r2SCAN run on La2Y6AgAu3 (I4mm) finished: DOS within ~0.4 eV of EF = 0.971 states/eV per atom, maximum zone-centre vibrational frequency of the computational cell = 156.9 cm^-1, formation energy referenced to the P4/mmm phases of LaY3Ag2 and LaY3Au2 = -2.102 meV per atom
LDA run on Mg8Ga (I4/mmm), point defect Sn_Ga, on 1 of 8 sublattice sites finished: DOS within ~0.4 eV of EF = 0.354 states/eV per atom
HSE12s run on RuNiSi (Pnma) finished: theoretical band gap Eg = 0.00 eV
HSE06 run on AuSn (Pnma), (100) surface, 8.7 Å film finished: DOS within ~0.2 eV of EF = 0.405 states/eV per atom
PBEsol run on In4GaAs5 (I-4m2) finished: lowest optical phonon frequency at Γ (imaginary shown as negative) = 42.22 cm^-1
r2SCAN run on CuAlSSe (Ama2) finished: hole conductivity effective mass (directional harmonic mean) = 0.488 m0
MACE-MPA-0 (machine-learned potential) run on Ti2FePtSb2 (I-42d) finished: modulus of rigidity (Hill average) = 49.27 GPa, E_VRH = 134.0 GPa, elastic stiffness constant C11 = 239.7 GPa, elastic stiffness constant C12 = 121.3 GPa, elastic stiffness constant C13 = 115.4 GPa, elastic stiffness constant C33 = 253.3 GPa
TM run on TaNbAsP (P1), Hf substituting for Nb (next to 2 As and 4 P), 1 in 12 (remark: doubtful: it includes the strain energy of another functional's geometry) finished: substitutional energy = -0.35 eV
r2SCAN+D3(BJ) run on copper(II) tetracyanoborate (C2/m), atomically thin sheet, number of layers: 2 finished: largest local magnetic moment (spin contribution) = 0.752 μ_B
HSE06 run on Mg2Pt (I4/mcm), (101) surface, 18.9 Å film (remark: doubtful) finished: DOS within ~0.2 eV of EF = 0.283 states/eV per atom
r2SCAN run on LaBiAl2O6 (R32), Sn substituting for Bi, 1 in 4 finished: lattice parameter along the a axis = 5.355 angstrom, unit-cell parameter c = 13.04 angstrom, average bond length at the dopant site (3 nearest neighbors) = 2.292 angstrom, change in average atomic volume = -0.241 %
PBEsol run on MoIr2Co (Cmcm), neutral point defect V_Co, 32-atom cell, chemical potentials of the pure elements finished: ΔEf = 2.30 eV